Computed values

Calculations on the monoclinic TiSiN2O (010) surface [Cc, no. 9] (5.8 Å thick film) with HSE06 yield an electron affinity of 2.9 eV.
Calculations on the rhombohedral Ti2CN (11-20) surface [R-3m, no. 166] (7.6 Å thick film) with PBE yield a surface energy of 3.1 J/m².
Calculations on tetragonal BiBa4AsSb2O12 [I4/mmm, no. 139] with PBE+D3(BJ) (remark: doubtful: it includes the strain energy of another functional's geometry) yield an energy of mixing from Ba2BiSbO6 and Ba2AsSbO6 in the P4/mmm structure of -36.74 meV/atom.
With r2SCAN, we obtain for the orthorhombic Ga2NAs (100) surface [Pmn21, no. 31] (7.1 Å thick film) a mean distance to the nearest neighbour of 2.037 Å, a distance between the film's outermost nuclei of 6.427 Å and a shortest distance between two atoms of 1.875 Å.
With PBE+D3(BJ), we obtain for monoclinic ordered W0.5Mo0.5Te2 [Cm, no. 8] a volume of 24 Å³ per atom.
Calculations on V_As^0 (next to 1 Al and 3 Ga) in monoclinic AlGa2As3 [Cm, no. 8] (pure-element reservoirs, 30-atom supercell) with PBEsol (remark: doubtful) yield a formation energy of 3.3 eV.
Calculations on monoclinic Cr2Ti3N5 [C2/m, no. 12] with LDA yield a density of states within about 0.4 eV of the Fermi level of 0.447 states/eV per atom, a spin polarisation near the Fermi level of -4.64 % and a largest spin moment on one atom of 2.099 μB.
With PBE+D3(BJ), we obtain for V_Ta^0 in 2H-TaS2 (24-atom cell, Ta-rich growth conditions) a formation energy of 5.7 eV.
Calculations on tetragonal TaBaNO2 [P4/mmm, no. 123] with MACE-MPA-0 (machine-learned potential) yield a formation energy of -2.4 eV per atom.
Calculations on the CuPt-ordered InAs0.5Sb0.5 (11-20) surface (9.1 Å thick film) with HSE06 yield an electron affinity of 3.9 eV.
Calculations on He_i^0 in hexagonal Au2Th [P6/mmm, no. 191] (calculated in a cell of 36 atoms) with PBEsol yield a density of states within about 0.4 eV of the Fermi level of 0.668 states/eV per atom.
With PBEsol, we obtain for V_Zn^0 (site 2 of 2) in hexagonal ZnTe [P63mc, no. 186] (32-atom cell, Te-rich growth conditions) a formation energy of 1.3 eV.
Calculations on the rock-salt AgCl (001) surface (14.0 Å thick film) with PBE yield a mean distance to the nearest neighbour of 2.781 Å, a distance between the film's outermost nuclei of 11.35 Å and a shortest distance between two atoms of 2.748 Å.
With r2SCAN, we obtain for the monoclinic ordered Hf0.5Ti0.5MoSi2 (100) surface [C2/m, no. 12] (12.5 Å thick film) a surface energy of 2.2 J/m².
With r2SCAN+rVV10, we obtain for TaSi3C4 [P3m1] a density of states within about 0.4 eV of the Fermi level of 0.241 states/eV per atom.
Calculations on a (11-20) film of AlCu (about 8 Å thick ({110} on the underlying cubic axes), with Rh for the outermost Cu) with PBE yield a work function of 4.5 eV.